Simulation summary

r²SCAN+U+rVV10 gives Br₈Mn₂SrTl (P3̄, #147) a magnetic moment of 0.75 μB per atom.
r²SCAN+rVV10 predicts that BeRbScSe₃ (Cmcm, #63) has a mean Bader basin volume (Rb) of 27.2 Å³, a mean Bader basin volume (Be) of 2.5 Å³, a mean Bader basin volume (Sc) of 10.5 Å³ and a mean Bader basin volume (Se) of 36.1 Å³.
DFT (r2SCAN) gives Cu₂PbS₄Si (P3₂21, #154) an electron density of states mass of 3.2 m_e, an effective density of conduction states at 300 K of 1.5e+20 per cm³, a distance to the next conduction band of 0.00 eV, a hole mass of 1.3 m_e, a hole density of states mass of 1.3 m_e and an effective density of valence states at 300 K of 3.6e+19 per cm³.
r²SCAN+rVV10 predicts that PtSe (R-3m) has a states at the Fermi level of 0.51 per eV per atom.